crystal & symmetry & method & remark & theoretical band gap [eV] \\
\hline
Ge2 Ir1 Pd1 Y1 & I-4m2, #119 & r²SCAN & - & 0.00 \\
C$_{18}$H$_{15}$N$_3$O & P-1, #2 & r2SCAN+rVV10 & - & 3.06 \\
C$_{17}$H$_{15}$BrOS & P2$_1$, #4 & HSE06 & - & 3.32 \\
YbAuGaAl2 & I4mm & r²SCAN & - & 0.00 \\
Er5 Mo2 O12 & C2, #5 & HSE06 & 4f levels left out & 1.49 \\
Ga5 Nb2 & P4/mbm, #127 & r²SCAN & - & 0.00 \\
Ca10(AsO4)6Se & P-3 & HSE06 & - & 4.19 \\
Ag2 Ba1 S2 Se2 Si1 & C2, #5 & HSE06 & - & 1.60 \\